First-principles data

hexagonal Zn2Ti3O8 [P63mc] by r2SCAN meta-GGA → elastic constant (C11) 352 GPa, elastic constant (C12) 137 GPa, elastic constant (C13) 94.8 GPa, elastic constant (C33) 198 GPa, elastic constant (C44) 23.8 GPa
Nb3Mn8Ga [R3m] by r2SCAN meta-GGA → elastic constant (C11) 188 GPa, elastic constant (C12) 21.0 GPa, elastic constant (C13) 40.8 GPa, elastic constant (C33) 212 GPa, elastic constant (C44) 74.4 GPa, elastic constant (C14) -8.0 GPa